Q: What does a mean-field microkinetic model on rev-vdW-DF2 (worse than guessing on published processes) give for thermal ALD of Mo5Si3 on Si-terminated Mo5Si3(110) from MoI4, then Si2H6 (doses: 10 Pa for 2 s then 100 Pa for 10 s, with 5 s purges) (remark: this model missed its lab check; growth from the precursor alone may be false; some by-products' volatility is assumed; no growth of Mo5Si3; that may be false, as this functional puts deposition too far uphill)?
A: The net growth per cycle (GPC) of Mo at 100 °C is 0.00 atoms/nm², the net growth per cycle (GPC) of Si at 100 °C is 0.00 atoms/nm², the net growth per cycle (GPC) of Mo at 200 °C is 0.00 atoms/nm², the net growth per cycle (GPC) of Si at 200 °C is 0.00 atoms/nm², the net growth per cycle (GPC) of Mo at 300 °C is 0.00 atoms/nm² and the net growth per cycle (GPC) of Si at 300 °C is 0.00 atoms/nm².

Task: estimate the result of a mean-field microkinetic model on rev-vdW-DF2 (worse than guessing on published processes) for thermal ALD of Mo on Mo(111) from MoO2I2, then Al(CH3)3 (doses: 10 Pa for 2 s then 100 Pa for 10 s, with 5 s purges) (remark: this model missed its lab check; a real surface may go on oxidising; saturation is unsure, as dense layers rebuild the surface; no growth of Mo, with solid C favoured; that may be false, as this functional puts deposition too far uphill).
Answer: net growth per cycle (GPC) of Mo at 100 °C 0.00 atoms/nm²

Q: What does a mean-field microkinetic model on r²SCAN+rVV10//rev-vdW-DF2 (worse than guessing on published processes) give for the MoCl4/Si3H8 thermal ALD process for MoSi2 on Si-terminated hexagonal MoSi2(10-11) (doses: 10 Pa for 2 s then 100 Pa for 10 s, with 5 s purges) (remark: this model missed its lab check; some by-products' volatility is assumed; saturation is unsure, as dense layers rebuild the surface; no growth of MoSi2; that may be false, as this functional puts deposition too far uphill)?
A: The net growth per cycle (GPC) of Mo at 100 °C is 0.00 atoms/nm² and the net growth per cycle (GPC) of Si at 100 °C is 0.00 atoms/nm².

Q: What does a mean-field microkinetic model on RPBE//rev-vdW-DF2 (worse than guessing on published processes) give for thermal ALD of Mo3Si on Si-terminated Mo3Si(110) from MoF5, then SiH3CH3 (doses: 10 Pa for 2 s then 100 Pa for 10 s, with 5 s purges) (remark: this model missed its lab check; saturation is unsure, as dense layers rebuild the surface; self-limited growth, with solid C favoured; not yet steady)?
A: The net growth per cycle (GPC) of Mo at 200 °C is 0.71 atoms/nm².

Task: estimate the result of a mean-field microkinetic model on rev-vdW-DF2 (worse than guessing on published processes) for thermal ALD of Mo2N on Mo/N-terminated β-Mo2N(001) from MoH2Cp2, then NH3, then H2 (doses: 10 Pa for 2 s then 100 Pa for 10 s then 100 Pa for 10 s, with 5 s purges) (remark: this model missed its lab check; the model lacks some of a nitride's states, so a lack of growth may be false; the precursor already loosens a ligand as it lands; the model has no sink for the precursor's carbon, so any that stays limits growth; saturation is unsure, as dense layers rebuild the surface; self-limited growth, off the film's composition, with solid C favoured).
Answer: net growth per cycle (GPC) of Mo at 400 °C 0.30 atoms/nm² and net growth per cycle (GPC) of N at 400 °C 0.30 atoms/nm²